First-principles data

1. Ta₃Mn₃Co₃Al₂Ga (Imm2, No. 44): DFT (r2SCAN) mean interatomic distance between aluminum and its 8 nearest neighbouring atoms 2.549 angstrom